Sc3Y2AlN6 (space group P3m1); PBE; mh* (harmonic average over directions) 0.494 m₀
Mg5ZnSe6 (space group Cmmm); PBEsol; mh* (harmonic average over directions) 0.474 m₀; arithmetic mean of the Voigt and Reuss shear moduli 44.11 GPa; Young's modulus (Voigt–Reuss–Hill average) 108.7 GPa; Poisson's ratio νH in the Hill approximation 0.232; longitudinal wave velocity of the polycrystalline aggregate 5.247 km s⁻¹